## orthorhombic NiCuAl (space group Cmcm), under biaxial strain of -1.2% in the (010) plane
PET-OMat-S (machine-learned potential) results
volume: 11.8 Å³ per atom

## hexagonal Zr<sub>2</sub>SbP (space group P6<sub>3</sub>/mmc)
hybrid DFT (HSE06) results
ΔE<sub>f</sub>: -1.32 eV/atom

## hexagonal CaCuAs (space group P6<sub>3</sub>/mmc)
DFT-PBEsol results
ΔE<sub>f</sub>: -0.83 eV/atom

## trigonal TiSnTaSe<sub>6</sub> (space group P3m1)
DFT (LDA) results
average DOS within approximately ±0.2 eV of the Fermi level: 0.357 states/eV per atom

## monoclinic SnGe<sub>3</sub>SeTe<sub>3</sub> (space group Pm), under biaxial strain of -1.5% in the (001) plane
r²SCAN+rVV10 results
lowest optical phonon frequency at Γ (imaginary shown as negative): 24.20 1/cm

## rhombohedral In<sub>4</sub>GaSb<sub>5</sub> (space group R3m)
PET-OMat-S (machine-learned potential) results
lowest optical phonon frequency at Γ (imaginary shown as negative): 22.55 1/cm

## 4Hb-TaS2 (space group P63/mmc), -1% biaxial strain in the (0001) plane
HSEsol results
calculated energy band gap: 0.00 eV

## AlPOTe3 (space group P1)
DFT-PBEsol results
hole effective mass (harmonic mean over directions): 0.648 mₑ
VRH shear modulus G: 11.42 GPa
polycrystalline Young's modulus (Hill): 28.48 GPa
ω<sub>max</sub>(Γ) of the simulation cell: 886.8 1/cm
VRH Poisson's ratio: 0.246
aggregate compressional wave velocity V<sub>P</sub>: 2.747 km/s

## monoclinic MgSiSb<sub>2</sub> (space group Cm)
optB88-vdW results
remark: doubtful: it includes the strain energy of another functional's geometry
ΔE<sub>f</sub>: -0.02 eV/atom

## CaAl2P2 (space group R-3m)
DFT (LDA) results
ΔE<sub>f</sub>: -0.79 eV/atom

## tetragonal K<sub>2</sub>MoCl<sub>4</sub>Br<sub>2</sub> (space group I4/mmm)
DFT-PBEsol results
lowest optical phonon frequency at Γ (imaginary shown as negative): -36.54 1/cm

## trigonal YAgTe<sub>2</sub> (space group P3m1)
DFT (r2SCAN) results
ΔE<sub>f</sub>: -1.09 eV/atom